First-principles data

crystal & symmetry & system & method & remark & result \\
\hline
Li2InAlS2Se2 & P1 & - & PBEsol & - & E_form -1.04 eV atom⁻¹ \\
CsCl3 & R-3m & - & TM & - & computed band-gap energy 2.64 eV \\
Sc5Co4Cu & P4/mmm & - & PBEsol+DMFT & - & largest paramagnetic-state d-shell local moment at long times 0.222 μB; max. instantaneous d moment 1.421 μB; QP mass enhancement 1.296 \\
C2NbMo3 & P-3m1 & - & r²SCAN & - & average DOS within approximately ±0.4 eV of the Fermi level 0.435 states/eV per atom; frequency of the highest optical mode at Γ in the computed cell 668.4 cm⁻¹; mixing enthalpy with respect to P-3m1 CMo2 and P-3m1 CNb2 -28.07 meV per atom \\
Pt10CuNi & Imm2 & - & HSE06 & - & computed band-gap energy 0.00 eV \\
1T-vanadium diselenide & - & shear strain of +1.5% between the [1-100] and [11-20] directions & LDA & doubtful; without LO-TO splitting & highest optical phonon frequency at Γ 364 cm⁻¹ \\
Sc2InGaN4 & C2/m & - & PBEsol & - & E_form -1.00 eV atom⁻¹ \\
ordered PtSi0.5Ge1.5 & P3m1 & - & LDA & - & E_form -0.06 eV atom⁻¹ \\
ordered AlP0.625Sb0.375 & Pm & - & PBEsol+D3 & - & computed band-gap energy 0.34 eV \\
magnesium hexafluorotitanate & Fm-3m & - & r²SCAN & - & volume 14.1 A^3/atom \\
Sc4HfRu & P4/mmm & - & PBEsol+DMFT & - & largest paramagnetic-state d-shell local moment at long times 0.000 μB; max. instantaneous d moment 1.431 μB; QP mass enhancement 1.003 \\
LaLuY2O6 & Pm & - & r²SCAN & - & static dielectric constant 20.2 \\
V3Pb & Pm-3n & lattice parameters set to V3Pt values & PBEsol & - & lowest zone-centre optic mode frequency (negative when imaginary) 89.69 cm⁻¹ \\
Cs2Al2P2S & C2/m & - & r²SCAN & without LO-TO splitting & highest optical phonon frequency at Γ 436 cm⁻¹ \\
Rb2MgCdAs2 & P-4m2 & - & mBJ & - & hole conductivity effective mass (directional harmonic mean) 0.635 m_e \\
CoAuP & P4/nmm & - & N12 & doubtful: it relaxed to a cell whose proportions differ from the given one's by over 8% & average DOS within approximately ±0.2 eV of the Fermi level 0.939 states/eV per atom; single-crystal elastic constant C11 74.16 GPa; single-crystal elastic constant C12 300.9 GPa; single-crystal elastic constant C13 172.2 GPa; single-crystal elastic constant C33 280.8 GPa; single-crystal elastic constant C44 -40.13 GPa \\